Ir2Cu3 in R-3m by r²SCAN => width of hyperbolic range 0.00 eV, mean interband ε2 from 800 to 2500 nm 62
SrPd2Zn3 in Cmcm by r²SCAN => width of hyperbolic range 0.00 eV, mean interband ε2 from 800 to 2500 nm 42
Y3RhIrPtZn3 in P-6 by r²SCAN => width of hyperbolic range 0.00 eV, mean interband ε2 from 800 to 2500 nm 43
Zn3Ga7 in C2/m, monoclinic by r²SCAN => width of hyperbolic range 0.00 eV, mean interband ε2 from 800 to 2500 nm 60
hcp Co by r²SCAN => width of hyperbolic range 0.00 eV, mean interband ε2 from 800 to 2500 nm 26
LaRuZn2 in C2/c, monoclinic by r²SCAN => width of hyperbolic range 0.00 eV, mean interband ε2 from 800 to 2500 nm 30
ordered Mg0.7Zn0.3 in C2/m, monoclinic by r²SCAN => width of hyperbolic range 0.00 eV, mean interband ε2 from 800 to 2500 nm 66
Ag4InGa2 in Cmmm by r²SCAN => width of hyperbolic range 0.00 eV, mean interband ε2 from 800 to 2500 nm 38
Ag4SeF3 in I4/mmm by r²SCAN => width of hyperbolic range 0.30 eV, mean interband ε2 from 800 to 2500 nm 2.5
Ti6Sb2S in P-62m, hexagonal by r²SCAN => width of hyperbolic range 0.00 eV, mean interband ε2 from 800 to 2500 nm 40
Y2PtS in R-3m, rhombohedral by r²SCAN => width of hyperbolic range 0.00 eV, mean interband ε2 from 800 to 2500 nm 18
Ca2Rh4AlSi3 in P-4m2, tetragonal by r²SCAN => width of hyperbolic range 0.00 eV, mean interband ε2 from 800 to 2500 nm 44
MgNiCu2 in I4/mmm by r²SCAN => width of hyperbolic range 0.00 eV, mean interband ε2 from 800 to 2500 nm 29
TaCo3B2 in P6/mmm, hexagonal by r²SCAN => width of hyperbolic range 0.00 eV, mean interband ε2 from 800 to 2500 nm 35
Zr6IrSn2 in P-62m by r²SCAN => width of hyperbolic range 0.00 eV, mean interband ε2 from 800 to 2500 nm 30
Ca2Ni5Zn12 in R-3m, rhombohedral by r²SCAN => width of hyperbolic range 0.00 eV, mean interband ε2 from 800 to 2500 nm 49
Ca2MgAu2Ga3 in Cm by r²SCAN => width of hyperbolic range 0.00 eV, mean interband ε2 from 800 to 2500 nm 34
Ac2AgAu3 in Pmm2, orthorhombic by r²SCAN => width of hyperbolic range 0.00 eV, mean interband ε2 from 800 to 2500 nm 37
Sc4Pt2AgAu in R-3m by r²SCAN => width of hyperbolic range 0.00 eV, mean interband ε2 from 800 to 2500 nm 25
La3Sc in I4/mmm, tetragonal by r²SCAN => width of hyperbolic range 0.00 eV, mean interband ε2 from 800 to 2500 nm 60
Pd6PtZn in P4/mmm, tetragonal by r²SCAN => width of hyperbolic range 0.00 eV, mean interband ε2 from 800 to 2500 nm 54
BaPdBi2 in Cmcm, orthorhombic by r2SCAN+rVV10 => width of hyperbolic range 0.00 eV, mean interband ε2 from 800 to 2500 nm 26
Hf6NiAs2 in P-62m, hexagonal by r²SCAN => width of hyperbolic range 0.00 eV, mean interband ε2 from 800 to 2500 nm 27
PtAg2Zn5 in I4/mmm, tetragonal by r²SCAN => width of hyperbolic range 0.00 eV, mean interband ε2 from 800 to 2500 nm 33
CeAuIn in P-62m, hexagonal by r²SCAN => width of hyperbolic range 0.00 eV, mean interband ε2 from 800 to 2500 nm 35
La2Au5Zn5 in Pmmm by r²SCAN => width of hyperbolic range 0.00 eV, mean interband ε2 from 800 to 2500 nm 42
Y3Ag2Au in P4/mmm, tetragonal by r²SCAN => width of hyperbolic range 0.00 eV, mean interband ε2 from 800 to 2500 nm 29
Y2NiGa7 in P4mm, tetragonal by r²SCAN => width of hyperbolic range 0.00 eV, mean interband ε2 from 800 to 2500 nm 50
NiTi6N4 in Cmcm, orthorhombic by r²SCAN => width of hyperbolic range 0.00 eV, mean interband ε2 from 800 to 2500 nm 41
Ni5GaP in P4/mmm by r²SCAN => width of hyperbolic range 0.00 eV, mean interband ε2 from 800 to 2500 nm 57
La2Ni2Ag3 in C2/m, monoclinic by r²SCAN => width of hyperbolic range 0.00 eV, mean interband ε2 from 800 to 2500 nm 34
Ba2Pd2Al in Fdd2 by r²SCAN => width of hyperbolic range 0.00 eV, mean interband ε2 from 800 to 2500 nm 32